Calculated properties

compound; symmetry; case; measured; theory; remark; result
triclinic Cd7MgTe16; P-1; -; -; r²SCAN; -; average volume per atom 31.2 Å³ per atom
LaB3O6; P21/c; -; -; r²SCAN; -; K0 183 GPa
NbTeI; R3m; (11-23) surface; -; r²SCAN+rVV10; may be polar; surface energy per unit area 0.43 J/m^2
monoclinic HfNiLi2O4; P2/m; -; -; r²SCAN+U; -; heat of formation -2.56 eV per atom
CsRbSnBrCl5; Imm2; -; -; G0W0 with spin-orbit coupling; -; computed VBM–CBM gap 4.93 eV
trigonal GaLiGe2Si5As2; P3m1; (01-17) facet; -; r²SCAN+rVV10; perhaps lowered by a distortion; surface energy per unit area 1.11 J/m^2
rhombohedral TlRbSe; R3m; -; -; r²SCAN+rVV10; -; heat of formation -0.85 eV per atom
trigonal MnCdS2; P3m1; temperature: 300; -; Boltzmann equation in r²SCAN; -; "mean phonon Γ/ω (r2SCAN, 300 K) 1.5 %; relative coherence contribution to the lattice thermal conductivity at 300 K (BTE, r2SCAN) 0.98 %"
tetragonal BeCo2Fe; P4/mmm; -; -; r²SCAN; -; "density 7.46 g/cm³; E_hull (compound itself excluded from the hull) 44 meV/atom; cohesion energy 4.63 eV per atom; N(EF) 0.39 per eV per atom"
GeSe; R-3m; -; GeSe (Pnma): formation enthalpy = -50.3 kJ/mol (298.15 K); r²SCAN+D4; -; heat of formation -0.24 eV per atom
Ti4MoN2; I4/mmm; -; -; r²SCAN; -; "density 5.99 g/cm³; E_hull (compound itself excluded from the hull) 65 meV/atom; cohesion energy 6.04 eV per atom; N(EF) 0.73 per eV per atom"
AuGaO2; P63/mmc; -; -; r²SCAN; -; "density 10.31 g/cm³; E_hull (compound itself excluded from the hull) 3 meV/atom; cohesion energy 4.32 eV per atom"
trigonal Ti5Al2Ga2CaN10; P3m1; -; -; r²SCAN; -; net magnetization 0.00 μB per atom
trigonal TiSeS; P3m1; -; -; r²SCAN+rVV10; -; "shear modulus μ 26 GPa; Young's modulus 63 GPa"
ZnSc8Ti9N18; P-31m; (2-1-14) surface; -; r²SCAN; -; surface energy per unit area 1.38 J/m^2
rhombohedral Ti2BiKO6; R3; -; -; r²SCAN; -; net magnetization 0.00 μB per atom
cubic Sn2In3Zn3P6; I-43m; -; -; r²SCAN; -; net magnetization 0.00 μB per atom
trigonal Pd2Bi5Ge3Sb5O30; P312; -; -; HSE06; -; computed VBM–CBM gap 2.49 eV
cubic BiNa3Se3; I-43m; -; -; r²SCAN+rVV10; -; "maximum acousto-optic figure of merit M2 for longitudinal waves 75.86 10⁻¹⁵ s³/kg; maximum Brillouin figure of merit n⁷p²/(ρv) 749 10⁻⁹ m² s/kg; dn_avg/dP 45.63 10⁻³ per GPa; max. stress optical coefficient (SOC) 37.67 per TPa"
hexagonal Al3Lu2C3N; P6_3/mmc; (10-11) facet; -; r²SCAN; may be polar; surface energy per unit area 2.14 J/m^2
trigonal Mn2MgBaO6; P-31m; -; -; r²SCAN; -; "density 4.57 g/cm³; E_hull (compound itself excluded from the hull) 42 meV/atom; cohesion energy 5.22 eV per atom"
PtZn4; Cm; -; -; r²SCAN; -; "spin polarization of the current (negative for minority spin) 0.00 %; ħω_p (minimum over directions) 4.44 eV; maximum directional plasma frequency ωp,max 5.35 eV; electron mean free path–resistivity product λρ_0 18.1 10⁻¹⁶ Ω m²; resistivity times electron mean free path along the axis where the product is smallest 15.2 10⁻¹⁶ Ω m²; (ρλ)_max (worst axis) 20.2 10⁻¹⁶ Ω m²"
rhombohedral Cs4Sr4As3O12B; R3; temperature: 300; -; Boltzmann equation in the hybrid HSE06; -; "average lattice thermal conductivity at 300 K (HSE06) 0.51 W m-1 K-1; smallest eigenvalue of κ_lat (HSE06, phonon BTE, T = 300 K) 0.48 W m-1 K-1; max/min LTC anisotropy at 300 K (DFT-HSE06 + BTE) 1.08; mean ratio of phonon linewidth to phonon frequency at 300 K from the Boltzmann equation with HSE06 force constants 6.63 %; wave-like tunneling fraction of κL at 300 K from the Boltzmann transport equation with HSE06 47.45 %"
Zn2Mo3O8; P63mc; temperature: 900, bands: hse06, carriers: electrons, doping: 19; -; phonons at Γ and the response to a field (r²SCAN); -; "static permittivity entered in the AMSET transport calculation 13.6; effective POP energy 60 meV"
tetragonal Ac4La3Te8; I4/mmm; -; -; r²SCAN+rVV10; -; net magnetization 0.00 μB per atom
monoclinic V2Ca3O8; P2_1/c; temperature: 300; V2Ca3O8 (R3c): thermal conductivity = 0.014 W/(cm K) (single crystal); HSE06; -; "κL along the highest-κL direction (BTE, HSE06, 300 K) 2.36 W m-1 K-1; mean lattice contribution to the thermal conductivity at 300 K with all elements monoisotopic (Boltzmann equation, HSE06) 1.95 W m-1 K-1; Γ_4ph/Γ_total of heat-carrying modes (300 K, BTE, HSE06) 22.9 %; MFP below which phonons contribute 50% of κ_lat at 300 K (HSE06, BTE) 9.2 nm; κ_lat (a axis, 300 K, HSE06 BTE) 1.92 W m-1 K-1; b-axis lattice thermal conductivity at 300 K (HSE06, phonon BTE) 1.59 W m-1 K-1"
dolerophanite (Cu2O5S); -; -; -; r²SCAN; -; computed VBM–CBM gap 1.10 eV
monoclinic Sr4Ge3N2; P2_1/m; -; -; r²SCAN+rVV10; -; average volume per atom 23.5 Å³ per atom
VWO4; P-421m; -; -; r²SCAN+U; -; K0 234 GPa
trigonal InYN2; P3m1; -; -; r²SCAN; -; net magnetization 0.00 μB per atom
tetragonal AlCuOTe; P4/nmm; -; -; Meep, on r²SCAN; -; "extinction ratio of the wire-grid polariser at a wavelength of 365 nm 17.4 dB; TM transmittance of the wire-grid polarizer at 365 nm 63 %"
LiSrAgSiS4; I-4; -; -; HSE06+D3; -; average volume per atom 20.0 Å³ per atom